Calculated properties

formula	symmetry	case	functional	remark	harmonic vibrational frequency [cm^-1]
α-quartz silicon dioxide	P3<sub>2</sub>21, no. 154	S<sub>O</sub>–Zr<sub>Si</sub> complex, charge +3, C1 symmetry, local vibrational mode: the only one, mainly a stretch of O-S, in a phonon gap	HSE06 at r2SCAN's lattice	its lab check passed, but had no case like this; may lie within the host's longitudinal optical band	943